Calculated properties

Task: estimate the DD-RSH-CAM result for fluorine in an interstitial position (Fᵢ) in hexagonal La₂O₃ (P-3m1) (remark: a lower state may be missing; this method missed its lab check).
Answer: lowest stable charge -1 e